Computed values

Q: What does DFT (r2SCAN) give for ordered CuBr₀.₂₅Cl₀.₇₅ (P4̄3m) (remark: doubtful: it includes the strain energy of another functional's geometry)?
A: The enthalpy of mixing ΔH_mix from the F4̄3m end members CuBr and CuCl is 2.043 meV per atom.